Calculated properties

A freestanding sheet of WSTe in Cm (2 layers) was studied in MACE-MPA-0+D3(BJ) (machine-learned potential), where its energy of cleavage equals 0.57 J/m^2.
Within CHGNet 0.3.0+D3(BJ) (machine-learned potential), a freestanding sheet of CdI2-type stannic selenide (1 layer) is found to have an energy of cleavage of 0.39 J/m^2.
Within PBE+D3(BJ), a sheet of SnCuO2 in P4mm (3 layers) (remark: doubtful) is found to have an energy of cleavage of 0.39 J/m^2.
Within MACE-MPA-0+D3(BJ) (machine-learned potential), a sheet of SnPt2S3Se3 in Cm (2 layers) is found to have an energy of cleavage of 0.57 J/m^2.